First-principles data

a-HfO2 (6.7 OH nm⁻²) bearing O-Ru(dmpd)* from O-H* + Ru(dmpd)2 → O-Ru(dmpd)* + Hdmpd, H2 adsorbed, supercell area 1.19 nm², p_gas = 10 Pa; transition-state theory on ωB97M-V//r²SCAN+rVV10 (remark: not checked against measurements; one patch of a glass that a learned potential made; the precursor's own reaction is doubtful); log10 of the equilibrium fractional coverage of the molecular (non-dissociated) precursor state at 250 °C, ignoring its reactions -7.7
pristine TiN(100), (ethylcyclopentadienyl)(pyrrolyl)ruthenium adsorbed on a full inhibitor layer of aniline (bound by aniline → C6H6N* + ½ H2; 4.5 per nm²), supercell area 1.78 nm², p_gas = 10 Pa; transition-state theory on optB88-vdW//r²SCAN+rVV10 (remark: not checked against measurements; its electronic state is in doubt; with estimated vibrations); log10 of the equilibrium fractional coverage of the molecular (non-dissociated) precursor state at 250 °C, ignoring its reactions -7.6
β-Si3N4(0001) with 6.0 Cl and 6.0 NH per nm², HfCl4 adsorbed, 1.50 nm² cell, gas at 10 Pa; transition-state theory on r²SCAN+rVV10 (remark: not checked against measurements); log10 of the equilibrium fractional coverage of the molecular (non-dissociated) precursor state at 250 °C, ignoring its reactions -9.9
hydroxylated monoclinic ZrO2(-111), with 4.5 bridging OH per nm², carrying the product of O-H* + Ru(cymene)(chd) → O-Ru(cymene)(chd·H)*, H2 adsorbed, supercell area 1.33 nm², p_gas = 10 Pa; transition-state theory on rev-vdW-DF2//r²SCAN+rVV10 (remark: not checked against measurements); log10 of the equilibrium fractional coverage of the molecular (non-dissociated) precursor state at 250 °C, ignoring its reactions -9.1
Si(100)-(2×1):H with one H per dimer atom, MoOCl4 adsorbed, supercell area 1.18 nm², p_gas = 10 Pa; transition-state theory on rev-vdW-DF2//r²SCAN+rVV10 (remark: not checked against measurements; an electron probably moves on adsorption); log10 of the equilibrium fractional coverage of the molecular (non-dissociated) precursor state at 250 °C, ignoring its reactions -6.4
bare NiAl(110), tetrakis(dimethylamido)hafnium adsorbed on a full inhibitor layer of butanethiol (bound by BuSH → C4H9S* + ½ H2; 6.5 per nm²), 0.92 nm² cell, gas at 10 Pa; transition-state theory on rev-vdW-DF2//r²SCAN+rVV10 (remark: not checked against measurements; crowded by its periodic images; with estimated vibrations); log10 of the equilibrium fractional coverage of the molecular (non-dissociated) precursor state at 250 °C, ignoring its reactions -10.8
clean Cu(100), tetrakis(dimethylamido)hafnium adsorbed on a full inhibitor layer of aniline (bound by aniline → C6H6N* + ½ H2; 3.9 per nm²), supercell area 1.01 nm², p_gas = 10 Pa; transition-state theory on optB88-vdW//r²SCAN+rVV10 (remark: not checked against measurements; with estimated vibrations); log10 of the equilibrium fractional coverage of the molecular (non-dissociated) precursor state at 250 °C, ignoring its reactions -6.1
bare Pnma-NiSi(010) (b < a, c), tetrakis(dimethylamido)hafnium adsorbed on a full inhibitor layer of aniline (bound by aniline → C6H6N* + H*; 2.7 per nm²), supercell area 1.13 nm², p_gas = 10 Pa; transition-state theory on r²SCAN+rVV10 (remark: not checked against measurements; the slab has a lower form; with estimated vibrations); log10 of the equilibrium fractional coverage of the molecular (non-dissociated) precursor state at 250 °C, ignoring its reactions -5.9
hydroxylated hexagonal La2O3(0001), with 10.0 OH per nm², tricarbonyl(trimethylenemethane)ruthenium adsorbed on a full inhibitor layer of butanethiol (bound by BuSH + OH* → C4H9S* + H2O; 5.8 per nm²), 1.20 nm² cell, gas at 10 Pa; transition-state theory on HSE06-D3(BJ)//r²SCAN+rVV10 (remark: not checked against measurements; the slab has a lower form; the surface has many forms, and lower ones may exist; with estimated vibrations); log10 of the equilibrium fractional coverage of the molecular (non-dissociated) precursor state at 250 °C, ignoring its reactions -11.4
a-SiO2 (4.1 OH/nm²), H2O adsorbed on a full inhibitor layer of butyl(dimethylamino)dimethylsilane (bound by SiMe2(nBu)(NMe2) + H* → SiC6H15* + C2H7N; 2.1 per nm²), supercell area 1.45 nm², p_gas = 10 Pa; transition-state theory on optB88-vdW//r²SCAN+rVV10 (remark: r2SCAN+rVV10 missed its lab check on layers' densities and losses; one patch of a glass that a learned potential made; the slab has a lower form); log10 of the equilibrium fractional coverage of the molecular (non-dissociated) precursor state at 250 °C, ignoring its reactions -8.3
clean CoSi2(111) surface with Si-Co-Si trilayer termination, MoCl5 adsorbed, supercell area 1.10 nm², p_gas = 10 Pa; transition-state theory on r²SCAN+rVV10 (remark: not checked against measurements; a lower, reacted state exists); log10 of the equilibrium fractional coverage of the molecular (non-dissociated) precursor state at 250 °C, ignoring its reactions 0.0
amorphous WO3 with 4.1 OH/nm² (model of the native oxide on W), HfCl4 adsorbed on a full inhibitor layer of butylphosphonic acid (bound by BuPO3H2 + OH* → PC4H10O3* + H2O; 1.4 per nm²), less one molecule per cell,, supercell area 1.46 nm², p_gas = 10 Pa; transition-state theory on HSE06-D3(BJ)//r²SCAN+rVV10 (remark: not checked against measurements; one patch of a glass that a learned potential made; with estimated vibrations); log10 of the equilibrium fractional coverage of the molecular (non-dissociated) precursor state at 250 °C, ignoring its reactions -1.1
hydroxylated rutile SnO2(110) (4.7 terminal and 4.7 bridging OH per nm²), MoCl5 adsorbed on a full inhibitor layer of (dimethylamino)trimethylsilane (bound by SiMe3(NMe2) + H* → SiC3H9* + C2H7N; 2.3 per nm²), less one molecule per cell,, supercell area 1.29 nm², p_gas = 10 Pa; transition-state theory on r²SCAN+rVV10 (remark: not checked against measurements; sensitive to the slab's thickness; with estimated vibrations); log10 of the equilibrium fractional coverage of the molecular (non-dissociated) precursor state at 400 °C, ignoring its reactions -2.8
clean W(110), tris(cyclopentadienyl)lanthanum adsorbed on a full inhibitor layer of butanethiol (bound by BuSH → C4H9S* + ½ H2; 6.1 per nm²), supercell area 1.48 nm², p_gas = 10 Pa; transition-state theory on r²SCAN+rVV10 (remark: not checked against measurements; with estimated vibrations); log10 of the equilibrium fractional coverage of the molecular (non-dissociated) precursor state at 250 °C, ignoring its reactions -8.6
Ru(0001), with a quarter layer of O in hcp hollows (2×2), bis(ethylcyclopentadienyl)ruthenium adsorbed on a full inhibitor layer of aniline (bound by aniline → C6H6N* + ½ H2; 4.0 per nm²), 1.76 nm² cell, gas at 10 Pa; transition-state theory on optB88-vdW//r²SCAN+rVV10 (remark: not checked against measurements; with estimated vibrations); log10 of the equilibrium fractional coverage of the molecular (non-dissociated) precursor state at 250 °C, ignoring its reactions -7.0
bare Ir(111), bis(ethylcyclopentadienyl)ruthenium adsorbed on a full inhibitor layer of (dimethylamino)trimethylsilane (bound by SiMe3(NMe2) → SiC5H14N* + ½ H2; 1.9 per nm²), less one molecule per cell,, 1.59 nm² cell, gas at 10 Pa; transition-state theory on r²SCAN+rVV10 (remark: not checked against measurements; with estimated vibrations); log10 of the equilibrium fractional coverage of the molecular (non-dissociated) precursor state at 250 °C, ignoring its reactions -2.4
a-TiO2 (4.1 OH/nm²), TiCl4 adsorbed on a full inhibitor layer of (dimethylamino)trimethylsilane (bound by SiMe3(NMe2) + H* → SiC3H9* + C2H7N; 3.4 per nm²), supercell area 1.46 nm², p_gas = 10 Pa; transition-state theory on ωB97M-V//r²SCAN+rVV10 (remark: not checked against measurements; one patch of a glass that a learned potential made; with estimated vibrations); log10 of the equilibrium fractional coverage of the molecular (non-dissociated) precursor state at 250 °C, ignoring its reactions -2.1
amorphous Al2O3 bearing 7.2 fluorine atoms per square nanometer, HfCl4 adsorbed on a full inhibitor layer of (dimethylamino)trimethylsilane (bound by SiMe3(NMe2) → SiMe3(NMe2)*; 0.9 per nm²), supercell area 1.11 nm², p_gas = 10 Pa; transition-state theory on optB88-vdW//r²SCAN+rVV10 (remark: not checked against measurements; one patch of a glass that a learned potential made; the slab has a lower form; with estimated vibrations); log10 of the equilibrium fractional coverage of the molecular (non-dissociated) precursor state at 250 °C, ignoring its reactions -0.6
bare cubic TaN(100), distorted, MoCl5 adsorbed, supercell area 1.54 nm², p_gas = 10 Pa; transition-state theory on optB88-vdW//r²SCAN+rVV10 (remark: not checked against measurements; a structure isn't fully relaxed; includes a rearrangement of the surface; its electronic state is in doubt; the ideal slab's distortion is peculiar to this cell); log10 of the equilibrium fractional coverage of the molecular (non-dissociated) precursor state at 250 °C, ignoring its reactions 0.0
w-CoO(0001) with a bridging OH density of 5.7 × 10¹⁴ cm⁻² (Co native oxide model), tetrakis(dimethylamido)hafnium adsorbed on a full inhibitor layer of bis(dimethylamino)dimethylsilane (bound by SiMe2(NMe2)2 + H* → SiC4H12N* + C2H7N; 2.8 per nm²), less one molecule per cell,, supercell area 1.40 nm², p_gas = 10 Pa; transition-state theory on HSE06-D3(BJ)//r²SCAN+rVV10 (remark: not checked against measurements; with estimated vibrations); log10 of the equilibrium fractional coverage of the molecular (non-dissociated) precursor state at 250 °C, ignoring its reactions -7.9
bare Mo(110), MoCl5 adsorbed on a full inhibitor layer of iodoethane (bound by EtI → C2H5* + I*; 2.6 per nm²), 1.54 nm² cell, gas at 10 Pa; transition-state theory on optB88-vdW//r²SCAN+rVV10 (remark: not checked against measurements; the inhibitors move aside, over an unknown barrier; with estimated vibrations); log10 of the equilibrium fractional coverage of the molecular (non-dissociated) precursor state at 400 °C, ignoring its reactions 0.0
pristine TiC(100), Mo(CO)6 adsorbed, supercell area 1.21 nm², p_gas = 10 Pa; transition-state theory on rev-vdW-DF2//r²SCAN+rVV10 (remark: not checked against measurements); log10 of the equilibrium fractional coverage of the molecular (non-dissociated) precursor state at 250 °C, ignoring its reactions -5.3
amorphous MoO3 with 4.1 OH per nm² (a model of molybdenum's native oxide), MoCl5 adsorbed on a full inhibitor layer of bis(dimethylamino)dimethylsilane (bound by SiMe2(NMe2)2 + H* → SiC4H12N* + C2H7N; 2.0 per nm²), less one molecule per cell,, 1.46 nm² cell, gas at 10 Pa; transition-state theory on rev-vdW-DF2//r²SCAN+rVV10 (remark: not checked against measurements; it binds more strongly between the inhibitors; one patch of a glass that a learned potential made; rates may be too high at low temperature; with estimated vibrations); log10 of the equilibrium fractional coverage of the molecular (non-dissociated) precursor state at 400 °C, ignoring its reactions -4.4
Ge(100)-(2×1):H with one H per dimer atom, bis(ethylcyclopentadienyl)ruthenium adsorbed, supercell area 1.28 nm², p_gas = 10 Pa; transition-state theory on HSE06-D3(BJ)//r²SCAN+rVV10 (remark: not checked against measurements); log10 of the equilibrium fractional coverage of the molecular (non-dissociated) precursor state at 250 °C, ignoring its reactions -5.9